Calculated properties

- AsSe₂ [P2₁]: r2SCAN+rVV10 density 4.96 g/cm³, cohesive energy 2.92 eV/atom
- Cs₉(CN)₂I₇ [P3̄]: r2SCAN meta-GGA formation energy -1.3 eV per atom
- SrLa₂CuO₅ [Pnnm]: r2SCAN meta-GGA formation energy -2.8 eV per atom
- CuV₈O₂₀ [Pmm2]: r2SCAN meta-GGA volume 13 Å³ per atom
- Cr₂ZrGeS₆ [Fdd2]: r2SCAN+rVV10 formation energy -1.1 eV per atom
- In6As10O23 [Cm]: r2SCAN+rVV10 density 5.58 g/cm³, energy above competing phases 50 meV/atom, cohesive energy 4.33 eV/atom
- SrMnO₂ [P6₃mc]: r2SCAN meta-GGA calculated band gap 1.9 eV
- BaSr₂Mn₄Hg₂As₄ [I4/mmm]: r2SCAN meta-GGA calculated band gap 0.0 eV
- Sr₃LaMo₃O₁₂ [P1̄]: r2SCAN+U bulk modulus 124 GPa
- Mg₂NbN₃ [Amm2]: r2SCAN meta-GGA electronic permittivity by r2SCAN 4.14
- KCo4O8 [I4/m]: r2SCAN meta-GGA shear modulus 49 GPa, Young's modulus 135 GPa
- InRuO₄ [Pbcn]: r2SCAN meta-GGA density 6.67 g/cm³, energy above competing phases 28 meV/atom, cohesive energy 4.69 eV/atom
- Ga₂SiS₅ [I4̄2d]: r2SCAN+rVV10 magnetic moment 0.0 μB per atom
- YBeVO4 [P21/m]: r2SCAN meta-GGA bulk modulus 175 GPa
- InTiF₄ [C2/c]: PET-OMat, harmonic, on a structure that the potential relaxed and DFT didn't lowest optical phonon at Γ (negative if imaginary) by a learned potential 34 cm⁻¹, highest phonon at Γ without the LO shift by a learned potential 455 cm⁻¹, lowest phonon among the waves that double the cell (negative if imaginary) by a learned potential 22 cm⁻¹, most imaginary phonon (negative, or 0 if there is none) by a learned potential 0 cm⁻¹, top of the phonon spectrum by a learned potential 554 cm⁻¹, mean phonon frequency by a learned potential 213 cm⁻¹
- Cs₅Au₅HgBi₄ [P2/m]: r2SCAN meta-GGA magnetic moment 0.0 μB per atom